Calculated properties

bare Rh(111), surface Rh atom (bonded to 9 Rh, and to N of the adsorbate; 0.1 Å above the adsorbate-free surface's top heavy atom) beside intact adsorbed HNEtMe, coverage 1.01 per nm² by r2SCAN ΔSCF on r2SCAN+rVV10 geometries (remark: its lab check passed, but had no case like this) -> core-level Rh 3d5/2 binding energy (from the Fermi level, calibrated to one measured line) 307.15 eV, core-level Rh 3d5/2 binding-energy shift (relative to the substrate's own line) -0.07 eV, initial-state part of the Rh 3d5/2 shift (relative to the substrate's own line) -0.23 eV, final-state (screening) part of the Rh 3d5/2 shift (relative to the substrate's own line) 0.16 eV